DFT results

Y4Ni4Bi3Sb5 (P-4m2) by r²SCAN -> volume-normalized absorption cross section of a small nanosphere in water (400–700 nm) 19 μm²/μm³, volume-normalized absorption cross section of a small nanosphere in water (700–1350 nm) 6.1 μm²/μm³
MnSn3Br8 (R-3m) by r²SCAN+U+rVV10 shifted to the HSE06 gap -> long-wavelength index of refraction 2.23, ε∞ 4.99, real refractive index (589 nm) 2.36, long-wavelength birefringence 0.105, Δn(589 nm) 0.120, Abbe number Vd 12